Calculated properties

r2SCAN gives ZrMoN (space group P4/nmm) a calculated density of 8.27 g/cm^3, a decomposition energy (negative if stable) of 25 meV atom⁻¹, an E_coh per atom of 6.64 eV atom⁻¹ and an electronic density of states at the Fermi level N(EF) of 0.39 per eV per atom.
r2SCAN predicts that SrAu2Cd5 (space group Immm) has a calculated density of 9.19 g/cm^3, a decomposition energy (negative if stable) of 21 meV atom⁻¹, an E_coh per atom of 2.12 eV atom⁻¹ and an electronic density of states at the Fermi level N(EF) of 0.39 per eV per atom.
r2SCAN predicts that Ta5GaB2 (space group I4/mcm) has a ΔEf of -0.57 eV atom⁻¹.
r2SCAN gives Fe4Ni (space group I4/m) a shear modulus G of 75 GPa and a modulus of elasticity of 198 GPa.